First-principles data

Within WC, tetragonal Ta3Nb4N7 (No. 139) (ordered I4/mmm structure with 38% unlike-atom pairs) (remark: doubtful: it includes the strain energy of another functional's geometry) is found to have a relative energy taking the I4/mmm atomic ordering with 57% unlike-species pairs as zero of 8.439 meV per atom.